- B4PN3 in #221: DFT (PBE) D_calc 3.450 g/cm^3, nearest-neighbor distance averaged over all atoms 1.912 angstrom, a 3.825 angstrom, average bond length from P to its 6 closest atoms 1.912 angstrom, average bond length from N to its 6 closest atoms 1.912 angstrom
- ZrSn2SiO8 in #8: DFT (PBE) D_calc 2.479 g/cm^3, nearest-neighbor distance averaged over all atoms 1.811 angstrom, a 14.20 angstrom, b-axis lattice constant 6.024 angstrom, length of lattice vector c 10.36 angstrom, β angle of the conventional unit cell 132.9 degrees
- Hf2Sn2Se7S in #8: PBE+D3(BJ) D_calc 6.535 g/cm^3, nearest-neighbor distance averaged over all atoms 2.662 angstrom, a 25.34 angstrom, b-axis lattice constant 3.761 angstrom, length of lattice vector c 6.507 angstrom, β angle of the conventional unit cell 104.9 degrees
- Ge7C in #215: DFT (PBE) D_calc 5.255 g/cm^3, nearest-neighbor distance averaged over all atoms 2.256 angstrom, a 5.479 angstrom, average bond length from C to its 4 closest atoms 2.132 angstrom, average bond length from Ge to its 4 closest atoms 2.416 angstrom
- Sr4Ti2NbSnO12 in #139: DFT (PBE) D_calc 5.430 g/cm^3, nearest-neighbor distance averaged over all atoms 2.161 angstrom, a 8.031 angstrom, length of lattice vector c 8.059 angstrom, average bond length from Sn to its 6 closest atoms 2.045 angstrom, average bond length from Nb to its 6 closest atoms 1.997 angstrom
- H4MnO2BrCl in Cm: DFT (PBE) D_calc 2.506 g/cm^3, nearest-neighbor distance averaged over all atoms 1.410 angstrom, a 8.298 angstrom, b-axis lattice constant 8.874 angstrom, length of lattice vector c 3.844 angstrom, β angle of the conventional unit cell 104.9 degrees
- AlInN2 (aluminum indium nitride) in #123: DFT (PBE) D_calc 6.392 g/cm^3, nearest-neighbor distance averaged over all atoms 2.225 angstrom, average bond length from Al to its 6 closest atoms 2.226 angstrom, average bond length from In to its 6 closest atoms 2.226 angstrom
- Ga6N2As3Sb in #8: DFT (PBE) D_calc 5.485 g/cm^3, nearest-neighbor distance averaged over all atoms 2.281 angstrom, a 16.83 angstrom, b-axis lattice constant 3.783 angstrom, length of lattice vector c 7.748 angstrom, β angle of the conventional unit cell 103.3 degrees